Task: estimate the DFT (r2SCAN) result for an Sr atom inserted into amorphous HfO2 (Fermi level at mid-gap) (remark: not checked against measurements; a learned potential made the glass).
Answer: ground-state charge state 2 e

Task: estimate the DD-PBE0 on r2SCAN geometries result for an extra Co atom in amorphous Al2SiO5 (Fermi level at mid-gap) (remark: not checked against measurements; a learned potential made the glass).
Answer: ground-state charge state 2 e

Q: What does HSE06 on r2SCAN geometries give for substitutional Cr on the Si site at the C core of the basal 30° Shockley partial dislocation in SiC (P63mc) (4H polytype, Burgers vector 1/3⟨1-100⟩, line along ⟨11-20⟩, glide plane (0001), core structure: glide set, with its core atoms paired along the line, one defect per 12.3 Å of line) (remark: not checked against measurements)?
A: The most stable charge state at the dislocation core with the Fermi level at mid-gap is -1 e, the most stable charge state in the bulk with the Fermi level at mid-gap is 0.00 e, the (0/-1) transition level above the bulk valence band maximum for the defect at the dislocation core is 1.49 eV, the charge transition level ε(+1/0) in the bulk, relative to the VBM is 0.01 eV, the charge transition level ε(0/-1) in the bulk, relative to the VBM is 2.36 eV and the charge transition level ε(-1/-2) in the bulk, relative to the VBM is 3.04 eV.

Q: What does HSE06 on r2SCAN geometries give for one excess Sb atom in hydrogenated a-Si with 10% H (Fermi level at mid-gap) (remark: not checked against measurements; a learned potential made the glass; no lower charge was tried; the cell was lower at charge 0, which isn't counted)?
A: The ground-state charge state is 1 e.

Q: What does HSE06 on r2SCAN geometries give for an extra Mn atom in organosilicate glass (SiCOH) with two methyl groups to three Si (Fermi level at mid-gap) (remark: not checked against measurements; the glass is a bond-switching model; a higher charge may be more stable; no lower charge was tried)?
A: The ground-state charge state is 2 e.

Q: What does HSE06 on r2SCAN geometries give for an Mo atom inserted into amorphous Na2Si2O5 (Fermi level at mid-gap) (remark: not checked against measurements; a learned potential made the glass; a higher charge may be more stable)?
A: The ground-state charge state is 2 e.

Task: estimate the HSE06 on r2SCAN geometries result for interstitial chlorine atom at a 90° Shockley partial dislocation in Ge (Fd-3m) (Burgers vector 1/6⟨112⟩, line along ⟨110⟩, glide plane (111), core structure: glide set, with the single-period reconstruction, one defect per 16.1 Å of line) (remark: not checked against measurements; an electronic state is unsure).
Answer: most stable charge state at the dislocation core with the Fermi level at mid-gap -1 e, most stable charge state in the bulk with the Fermi level at mid-gap 1 e and (+1/-1) transition level above the bulk valence band maximum for the defect at the dislocation core 0.21 eV

Task: estimate the HSE06 on r2SCAN geometries result for Be substituting for Si at an undissociated 60° dislocation in Si (Fd-3m) (Burgers vector 1/2⟨110⟩, line along ⟨110⟩, glide plane (111), core structure: glide set, with a 5/7 ring and its core atoms paired along the line, one defect per 15.4 Å of line) (remark: not checked against measurements).
Answer: most stable charge state at the dislocation core with the Fermi level at mid-gap 0.00 e, most stable charge state in the bulk with the Fermi level at mid-gap -2 e, charge transition level ε(0/-1) in the bulk, relative to the VBM 0.12 eV and charge transition level ε(-1/-2) in the bulk, relative to the VBM 0.40 eV

Q: What does HSE06 on r2SCAN geometries give for an Ca atom inserted into amorphous LaAlO3 (Fermi level at mid-gap) (remark: not checked against measurements; a learned potential made the glass)?
A: The ground-state charge state is 2 e.

Task: estimate the r2SCAN+rVV10 on r2SCAN geometries result for an added cobalt atom in amorphous SiO2 of normal density made by bond switching (Fermi level at mid-gap) (remark: not checked against measurements; the glass is a bond-switching model).
Answer: ground-state charge state 1 e

Task: estimate the r2SCAN+rVV10 on r2SCAN geometries result for an extra nickel atom in phosphosilicate glass with a 1:8 P-to-Si ratio (Fermi level at mid-gap) (remark: not checked against measurements; the glass is a bond-switching model).
Answer: ground-state charge state 1 e

Q: What does DFT (r2SCAN) give for an extra La atom in amorphous Zr2Al2O7 (Fermi level at mid-gap) (remark: not checked against measurements; a learned potential made the glass)?
A: The ground-state charge state is 3 e.

Task: estimate the DFT (r2SCAN) result for an interstitial La atom in amorphous hydrogenated silicon carbonitride, a-SiCN:H, containing 21 at.% H (Fermi level at mid-gap) (remark: not checked against measurements; the glass is a bond-switching model; the guest binds to a flaw of the glass in some cells).
Answer: ground-state charge state 1 e

Task: estimate the HSE06 on r2SCAN geometries result for Si on Ga's site at the perfect screw dislocation in GaP (F-43m) (Burgers vector 1/2⟨110⟩, line along ⟨110⟩, core structure: glide set, reconstructed with a double period, one defect per 15.4 Å of line) (remark: not checked against measurements).
Answer: most stable charge state at the dislocation core with the Fermi level at mid-gap 1 e, most stable charge state in the bulk with the Fermi level at mid-gap 1 e, (+1/0) transition level above the bulk valence band maximum for the defect at the dislocation core 1.18 eV and (0/-1) transition level above the bulk valence band maximum for the defect at the dislocation core 1.30 eV

Task: estimate the r2SCAN+rVV10 on r2SCAN geometries result for an extra In atom in amorphous La2Si2O7 (Fermi level at mid-gap) (remark: not checked against measurements; a learned potential made the glass).
Answer: ground-state charge state 1 e

Q: What does HSE06 on r2SCAN geometries give for Te on As's site at the Ga core of the perfect 60° dislocation in GaAs (F-43m) (Burgers vector 1/2⟨110⟩, line along ⟨110⟩, glide plane (111), core structure: glide set, with a 5/7 ring and a single period, one defect per 16.0 Å of line) (remark: not checked against measurements)?
A: The most stable charge state at the dislocation core with the Fermi level at mid-gap is 1 e and the most stable charge state in the bulk with the Fermi level at mid-gap is 1 e.

Task: estimate the DD-PBE0 on r2SCAN geometries result for an Pt atom inserted into amorphous Si2N2O (Fermi level at mid-gap) (remark: not checked against measurements; a learned potential made the glass; the guest binds to a flaw of the glass in some cells).
Answer: ground-state charge state 0.00 e

Q: What does DFT (r2SCAN) give for an extra Pb atom in organosilicate glass (SiCOH) whose bridges are one-quarter CH2 (Fermi level at mid-gap) (remark: not checked against measurements; the glass is a bond-switching model; no lower charge was tried)?
A: The ground-state charge state is 0.00 e.

Task: estimate the PBEsol on r2SCAN geometries result for one extra Ir atom in organosilicate glass (SiCOH) with a 1:1 methyl:Si ratio (Fermi level at mid-gap) (remark: not checked against measurements; the glass is a bond-switching model).
Answer: ground-state charge state 0.00 e

Q: What does DD-PBE0 on r2SCAN geometries give for an extra Fe atom in amorphous Si3N4 (Fermi level at mid-gap) (remark: not checked against measurements; a learned potential made the glass; the guest binds to a flaw of the glass in some cells)?
A: The ground-state charge state is 1 e.

Task: estimate the DD-PBE0 on r2SCAN geometries result for an Ir atom inserted into amorphous Ta3N5 (Fermi level at mid-gap) (remark: not checked against measurements; a learned potential made the glass).
Answer: ground-state charge state 3 e

Task: estimate the HSE06 on r2SCAN geometries result for an Ni atom inserted into amorphous InGaZnO4 (Fermi level at mid-gap) (remark: not checked against measurements; a learned potential made the glass).
Answer: ground-state charge state 2 e

Task: estimate the DFT (r2SCAN) result for an Mg atom inserted into amorphous Ga2O3 (Fermi level at mid-gap) (remark: not checked against measurements; a learned potential made the glass).
Answer: ground-state charge state 2 e

Q: What does HSE06 on r2SCAN geometries give for an Zr atom inserted into amorphous HfO2 (Fermi level at mid-gap) (remark: not checked against measurements; a learned potential made the glass)?
A: The ground-state charge state is 4 e.

Task: estimate the HSE06 on r2SCAN geometries result for substitutional Ge on the Al site at a pure-edge threading dislocation (b = a) in AlN (P63mc) (Burgers vector 1/3⟨11-20⟩, line along [0001], glide plane (1-100), core structure: 4 ring, one defect per 10.0 Å of line) (remark: not checked against measurements).
Answer: most stable charge state at the dislocation core with the Fermi level at mid-gap -1 e, most stable charge state in the bulk with the Fermi level at mid-gap 1 e, (+1/0) transition level above the bulk valence band maximum for the defect at the dislocation core 2.55 eV, (0/-1) transition level above the bulk valence band maximum for the defect at the dislocation core 2.56 eV and charge transition level ε(+1/-1) in the bulk, relative to the VBM 4.76 eV

Q: What does r2SCAN+rVV10 on r2SCAN geometries give for an extra Sc atom in amorphous Si2N2O (Fermi level at mid-gap) (remark: not checked against measurements; a learned potential made the glass; the guest binds to a flaw of the glass in some cells)?
A: The ground-state charge state is 1 e.

Q: What does PBEsol on r2SCAN geometries give for one extra Sc atom in organosilicate glass (SiCOH) with a 1:1 methyl:Si ratio (Fermi level at mid-gap) (remark: not checked against measurements; the glass is a bond-switching model; a higher charge may be more stable)?
A: The ground-state charge state is 1 e.